DFT (r2SCAN) predicts that TaIrGe (P-42m, #111) has a density of states within about 0.4 eV of the Fermi energy of 0.166 states/eV per atom, a polycrystalline shear modulus in the Voigt-Reuss-Hill approximation of 78.32 GPa, an E_VRH of 207.7 GPa, an elastic constant C11 of 293.9 GPa, an elastic constant C12 of 157.6 GPa and an elastic constant C13 of 151.4 GPa.

MACE-MPA-0 (machine-learned potential) predicts that Fe8Rh3Pt2Ni3 (Amm2, #38) has a formation energy from the elements of -0.07 eV/atom.

DFT-PBEsol predicts that NbTa4Mo (C2/m) has a Debye temperature from elastic wave velocities of 270.2 K.

DFT (r2SCAN) gives LiAgPb2S3 (Cm, #8) a formation energy from the elements of -0.71 eV/atom.